Calculated properties

r2SCAN+rVV10 gives Hg2CdO2(SO4) (P-1) a formation enthalpy of -1.15 eV/atom.
r²SCAN predicts that orthorhombic NiPd₂Te₂ (Ibam, no. 72) has an elastic shear modulus of 27 GPa and a Young's modulus (Y) of 75 GPa.